| Crystal | Symmetry | Case | Method | Result |
|---|---|---|---|---|
| Mg3Hg3S4Se2 | P3m1 | on the lattice of Cd3Hg3S4Se2 | r²SCAN | average nearest-neighbour interatomic distance 2.571 angstrom; mean bond length between the Mg site and its 4 nearest neighbours 2.546 angstrom |
| ZnSc₂Hf intermetallic | P4/mmm | on the lattice of MgSc2Hf | r²SCAN | average nearest-neighbour interatomic distance 3.109 angstrom; mean bond length between the Zn site and its 12 nearest neighbours 3.125 angstrom |
| lanthanum silver oxide (La₂Ag₂O₅) | C2/m | -4.5% biaxial strain in the (100) plane, other dimensions held | r²SCAN | average nearest-neighbour interatomic distance 2.107 angstrom; minimum first-shell distance around La 2.335 angstrom; largest La–ligand distance in the first coordination shell 2.693 angstrom |
| barium lutetium silver oxide (Ba₂LuAgO₄) | P4/mmm | on the lattice of Ba2ScAgO4 | HSE | average nearest-neighbour interatomic distance 2.209 angstrom; mean bond length between the Lu site and its 6 nearest neighbours 2.121 angstrom |
| SrLa₂Hg₃ intermetallic | P4/mmm | +4.5% shear strain between [100] and [001] | r²SCAN | average nearest-neighbour interatomic distance 3.330 angstrom; minimum first-shell distance around La 3.308 angstrom; largest La–ligand distance in the first coordination shell 3.420 angstrom |
| Sc₂Te₂Se | Cc | +3% shear strain between [010] and [001] | HSE | average nearest-neighbour interatomic distance 2.772 angstrom; minimum first-shell distance around Sc 2.691 angstrom; largest Sc–ligand distance in the first coordination shell 3.086 angstrom |
| Hg₃Zn₃S₅Se | P3m1 | on the lattice of Cd3Zn3S5Se | r²SCAN | average nearest-neighbour interatomic distance 2.389 angstrom; mean bond length between the Hg site and its 4 nearest neighbours 2.538 angstrom |
| magnesium vanadium oxide (MgV₂O₆) | C2/m | -2.4% biaxial strain in the (010) plane, other dimensions held | HSE | average nearest-neighbour interatomic distance 1.715 angstrom; minimum first-shell distance around V 1.608 angstrom; largest V–ligand distance in the first coordination shell 2.000 angstrom |
| AlGaSnI6 | R3 | +1% uniaxial strain along [1-100], other dimensions held | r2SCAN+D3(BJ) | average nearest-neighbour interatomic distance 2.629 angstrom; minimum first-shell distance around I 2.559 angstrom; largest I–ligand distance in the first coordination shell 2.668 angstrom |
| SiSe₂F₅ | C2/m | +0.75% shear strain between [100] and [010] | r2SCAN+D3(BJ) | average nearest-neighbour interatomic distance 1.841 angstrom; minimum first-shell distance around Se 2.346 angstrom; largest Se–ligand distance in the first coordination shell 2.705 angstrom |
| YGaCO | R-3m | -4.5% uniaxial strain along [1-100], other dimensions held | r²SCAN | average nearest-neighbour interatomic distance 2.050 angstrom; minimum first-shell distance around O 1.910 angstrom; largest O–ligand distance in the first coordination shell 1.910 angstrom |
| InGaBP₃ | P3m1 | -3% uniaxial strain along [0001], other dimensions held | GGA-PBEsol | average nearest-neighbour interatomic distance 2.174 angstrom; minimum first-shell distance around B 1.913 angstrom; largest B–ligand distance in the first coordination shell 1.913 angstrom |
| zinc oxide (ZnO) | P6₃mc | +1% biaxial strain in the (11-20) plane, other dimensions held | HSE | average nearest-neighbour interatomic distance 1.991 angstrom; minimum first-shell distance around Zn 1.990 angstrom; largest Zn–ligand distance in the first coordination shell 1.996 angstrom |
| CaF2-type NiSi₂ | - | +3.6% biaxial strain in the (111) plane, other dimensions held | r²SCAN | average nearest-neighbour interatomic distance 2.357 angstrom; minimum first-shell distance around Si 2.357 angstrom; largest Si–ligand distance in the first coordination shell 2.398 angstrom |
| MgGeO3 | C2/m | on the lattice of MgSiO3 | r²SCAN | average nearest-neighbour interatomic distance 1.766 angstrom; mean bond length between the Ge site and its 4 nearest neighbours 1.746 angstrom |
| Cu3AsS4 | I-42m | +3% uniaxial strain along [100], other dimensions held | r²SCAN | average nearest-neighbour interatomic distance 2.289 angstrom; minimum first-shell distance around Cu 2.291 angstrom; largest Cu–ligand distance in the first coordination shell 2.326 angstrom |